Calculated properties

We ran RPBE on a single Al adatom on Cu(111) under 1.5% of biaxial tension (remark: the same calculation in r2SCAN+rVV10 missed its lab check on metal adatoms) and found that its adatom adsorption energy, E_ads = E(slab+atom) − E(slab) − E(atom) is -2.643 eV. We ran r²SCAN+rVV10 on an isolated Ru adatom on Ru(0001) with in-surface Zr at a concentration of 1/4 ML (remark: this method missed its lab check on metal adatoms; the added element's arrangement is assumed) and found that its adatom adsorption energy, E_ads = E(slab+atom) − E(slab) − E(atom) is -5.831 eV.